First-principles data

DFT-PBEsol gives the band of the symmetric C-H stretch of CH3 bonded to Si (the lower in wavenumber of 2 such; one mode per cell) at the reacting site after the step O-H* + HfCl4 → O-HfCl3* + HCl on α-cristobalite SiO₂(101) with OSi(CH3)3 and OH surface densities of 2.4 and 2.4 nm⁻², respectively (cell covering 1.6 square nanometres) (remark: one of several forms of this termination; the product may have lower forms) a mean bond distance of the stretching bonds of 1.112 Å.
r²SCAN on r²SCAN+rVV10 geometries gives a W atom (bonded to 6 Cl, and to O of the surface) of intact adsorbed WCl6 on hydroxylated m-HfO₂(1̄11) with terminal and bridging OH coverages of 2.3 and 2.3 nm⁻² (adsorbed at an areal density of 0.76/nm²) (remark: at best metastable, as a reacted form is lower; a bond of the surface opens) a ground-state QTAIM charge of W of 2.52 e.